First-principles data

HISS gives a Si vacancy near the interface of nitrided SiO2 on the polar faces of 4H-SiC (5.8 Å into the 4H-SiC from interface 1, the Si face, (0001), of 4H-SiC against nitrided SiO2, at a site bonded to 4 C) (remark: one site in one model; the same calculation in HSE06 missed its lab check) a defect level (-1/-2) above EV of 4H-SiC of 2.72 eV.